First-principles data

Si(111) with adsorbed H covering the rest of the surface, gain peak (mostly the Si-H stretch of SiH bonded to three Si) in the infrared difference spectrum (after less before, reacting groups only, field normal to the surface, 20 cm-1 line width) of the step Si2H6(g) → Si2H5* + H* (at two neighbouring top atoms (bare Si and bare Si)), 1.2 nm² cell by r2SCAN+rVV10 (remark: not checked against measurements; the product may have lower forms) -> IR intensity gained per cell (single-line equivalent at equal height) 9.7 km/mol
O_i point defect near the interface of a-HfO$_{2}$ on a-InGaZnO$_{4}$, 0.7 Å into the amorphous InGaZnO4 from interface 1, bonded to 1 In + 1 O at charge +1, bonded to 1 Ga + 1 In + 1 Zn at charge -2 by TASK (remark: one site in one model; shallow levels aren't counted; includes a wider rearrangement of the stack; the defect moves or rebonds away from this site; its depth differs with its charge) -> equilibrium trap charge state with E$_{F}$ at E$_{v}$ of a-InGaZnO$_{4}$ 1 e, stable charge state with the Fermi level at the conduction band minimum of a-InGaZnO$_{4}$ -2 e